Calculated properties

Compound & Space group & System & Method & Computed smallest direct gap [eV] \\
\hline
monoclinic Zn4Pb7BaS12 & No. 6 & - & HSE06@PBE & 2.148 \\
monoclinic AuLi5Cl6 & No. 12 & on the lattice of Li5AgCl6 & DFT (LDA) & 2.427 \\